Computed values

Crystal	Space group	System	Theory	Result
tetragonal Y2ScGe2	P4/mbm	(101) facet, slab thickness = 9.1 Å	r²SCAN	work function 3.26 eV
hexagonal MgLaAg2	P63/mmc	(10-10) facet, slab thickness = 4.2 Å	r²SCAN	⟨dNN⟩ 2.907 Å; extent of the slab's atomic coordinates along the surface normal 2.614 Å; minimum atomic pair distance r_min 2.873 Å